Computed values

We ran r2SCAN meta-GGA on the Σ33 (225)[1-10] symmetric tilt grain boundary in fcc Ag (remark: may include another fault beside the boundary; a lower structure may exist; may depend on the cell's size) and found that its minimum Ag-Ag distance is 2.67 Å.